DFT results

* ThTe$_2$I$_2$ in P$\bar{1}$: DFT-HSE06 computed least direct gap 1.94 eV
* Ti$_2$MoIr in Fm$\bar{3}$m: DFT-r2SCAN plasma energy in r2SCAN 5.74 eV, resistivity at 300 K of a square wire 8 nm wide in r2SCAN 29.3 μΩ cm, phonon-limited resistivity at 77 K by Ziman's formula in r2SCAN 2.13 μΩ cm, rise of the phonon-limited resistivity with temperature at 300 K in r2SCAN 0.38 % per K, Drude lifetime of the electrons at 300 K in r2SCAN 7.8 fs, ratio of the highest to the lowest resistivity by direction in r2SCAN 1
* Pd$_3$Hg$_2$O$_2$ in R$\bar{3}$m: DFT-r2SCAN computed band gap 0.00 eV
* LiNbOF$_4$ in C2: GW (G0W0 from r²SCAN) computed band gap 7.95 eV
* Li$_{11}$Ta$_3$O$_9$F$_4$ in Cm: an independent-particle absorption spectrum (r²SCAN+rVV10, shifted to HSE06's gap) birefringence at 589 nm 0.379, computed height of the onset of absorption above the band gap 0.64 eV
* Co$_2$NiBe$_5$ in P4/mmm: phonons alone in PBEsol, at 300 K mean free path of electrons at 300 K 10.4 nm
* ilmenite-type ZnGeO3 in R-3, gap: HSE06, wavelength: 589, thickness: 500: an independent-particle absorption spectrum (r²SCAN, shifted to HSE06's gap) computed height of the onset of absorption above the band gap 0.36 eV, spread of the onset of absorption between polarisations 0.01 eV, absorption coefficient at 589 nm 0.00 per μm, limiting solar efficiency of a film 500 nm thick 0.0 %, refractive index at 589 nm 1.94, birefringence at 589 nm 0.023
* RbNbB$_2$O$_6$ in Pmn2$_1$: DFT-r2SCAN density 3.50 g/cm³, energy above competing phases -12 meV/atom, cohesive energy 6.34 eV/atom
* HgCd3S4 in C2/m: r²SCAN+rVV10 computed least direct gap 2.13 eV
* Li$_2$SeO$_4$·H$_2$O in P2$_1$: DFT-r2SCAN largest coupling of a shear thickness vibration 8.2 %
* hexagonal BBaO$_{4}$Sm in P$\bar{6}$m2: DFT-r2SCAN (remark: 4f moments left out) net magnetic moment 0.00 μB per atom
* ThSe$_2$Cl$_2$ in P$\bar{1}$: r²SCAN+rVV10 density 5.06 g/cm³, cohesive energy 4.76 eV/atom
* MgSc$_2$Te$_2$Br$_4$ in C2/m: r²SCAN+rVV10 volume 29.5 Å³ per atom
* YZr2N3 in I4/mmm: DFT-r2SCAN net magnetic moment 0.00 μB per atom
* Cs$_3$RhClF$_5$ in Cm: DFT-HSE06 computed least direct gap 4.27 eV
* nitric acid monohydrate in R3: DFT-HSE06 computed least direct gap 5.92 eV